crystal & symmetry & case & theory & remark & result \\
\hline
trigonal Sn$_3$Ge$_8$Si & P3m1, trigonal & P$_\text{Ge}$ (site 4 of 8), 1 in 24 & DFT-r2SCAN & doubtful & substitution energy E$_{sub}$ 0.05 eV \\
CaGe2O5 & P-1 & Mn substituting for Ge (site 3 of 3), 1 in 8 & DFT (LDA) & - & net spin magnetisation per cell 3 Bohr magnetons; largest atomic spin magnetic moment 2.694 Bohr magnetons \\
3C-SiC & - & Nb$_\text{Si}$, 1 in 27 & DFT-r2SCAN & - & a 4.376 Å; average nearest-neighbor distance at the 4-coordinate dopant site 2.033 Å; change in average atomic volume 1.353 % \\
monoclinic GaYO$_3$ & C2/c, monoclinic & neutral V$_\text{O}$ (site 1 of 3), 40-atom cell, from the pure elements & DFT-HSE06 & - & defect formation energy 5.23 eV \\
Mg5Rh4Bi & P4/mmm & Pt substituting for Rh (14-fold site), 1 in 16 & rev-vdW-DF2 & doubtful: it includes the strain energy of another functional's geometry & substitution energy E$_{sub}$ -0.98 eV \\
tetragonal ordered Mg$_{0.6}$Hg$_{0.4}$Se & I$\bar{4}$m2, tetragonal & (100) face, 6.4 Å film & MS1 & doubtful: it includes the strain energy of another functional's geometry & surface energy σ 0.36 J m⁻² \\
trigonal InCdRbBr$_6$ & P312, trigonal & - & DFT-PBEsol & - & V/N 36.1 Å³/atom \\
triclinic Bi$_3$Sb$_3$S$_4$Te$_5$ & P1, triclinic & ultrathin sheet, 2 layers & DFT (LDA) & doubtful: the gap is so narrow that the bands may be inverted & average electron effective mass 0.12 m_0 \\